## Nb3VC2 (11-20) [P3m1, trigonal], thickness t = 9.3 Å
r2SCAN results
electron affinity: 3.29 eV

## AlN [F-43m], (110) surface, 6.2 Å film
RPBE results
electron affinity: 3.13 eV
experiment: AlN (wurtzite, P63mc): electron affinity = 1.9 eV (298 K)

## SnSi2Ge3 (100) [Pmn21, orthorhombic], hydrogen-terminated film, 8.2 Å thick
rev-vdW-DF2 results
electron affinity: 3.56 eV

## chalcopyrite MgSnAs2 [I-42d], (110) surface, 10.8 Å film
PBE+D3 results
electron affinity: 4.31 eV

## Ta2O5 (ditantalum pentoxide) [Cmmm, orthorhombic], (010)-oriented surface, thickness t = 13.1 Å
LAK results
electron affinity: 4.41 eV
experiment: Ta2O5 (phase not stated): electron affinity = 3.3 eV

## chalcopyrite AgGaS2 [I-42d], (110) surface, 5.9 Å film
LDA results
electron affinity: 4.56 eV

## Sb2SeTe2 [R3m, rhombohedral], two-dimensional structure, 1 layer thick
PBE+D3(BJ) results
remark: doubtful
electron affinity: 4.03 eV

## MgGeN2 (magnesium germanium nitride) [P3m1, trigonal], (11-20)-oriented surface, thickness t = 12.8 Å
PBEsol results
electron affinity: 4.03 eV